With DFT-r2SCAN, we obtain for C on Si's site next to S on O's site in alpha-quartz SiO2 [P3221] (in its lowest form at each charge) (remark: not checked against measurements) a lowest principal value of the force dipole tensor at defect charge q = 0 (positive when it dilates the crystal) of -6.2 eV, an intermediate eigenvalue of the elastic dipole tensor in charge state 0 (positive for lattice expansion) of -2.1 eV and a largest principal value of the elastic dipole tensor in charge state 0 (positive for lattice expansion) of 4.1 eV.